Calculated properties

Compound  Symmetry  Theory  Result  observed
Cd4GeSe6  Cc, No. 9  HSE06  theoretical lowest direct bandgap 1.65 eV; theoretical SOC-corrected band gap 1.57 eV  band gap 1.77 eV (single crystal, direct, photocurrent quantum yield spectra)
RbGaTe2 (rubidium gallium telluride)  I4/mcm, No. 140  HSE06  theoretical lowest direct bandgap 1.96 eV; theoretical SOC-corrected band gap 1.39 eV; volumetric mass density 4.84 g cm⁻³; ΔE vs. competing phases 26 meV per atom  -
Na6ZnO4  P63mc  r²SCAN  theoretical lowest direct bandgap 2.21 eV  -
Na3GdI3Br3  R3  HSE06  theoretical lowest direct bandgap 4.39 eV  -
Na6WN4  P42/nmc  HSE06  theoretical lowest direct bandgap 2.46 eV  -
InAsTe3  R3m, No. 160  HSE06  theoretical lowest direct bandgap 1.11 eV; theoretical SOC-corrected band gap 0.42 eV  -
Rb2Sn2Te3 (rubidium tin telluride)  C2/c, No. 15  r2SCAN+rVV10  theoretical lowest direct bandgap 0.82 eV  -
actinium mononitride  P63mc, No. 186  HSE06  theoretical lowest direct bandgap 1.51 eV  -